DFT results

CmS₂ in P2₁/m | PBEsol | shortest distance from Cm to its first shell of neighbours 2.817 Å | longest distance from Cm to its first shell of neighbours 2.897 Å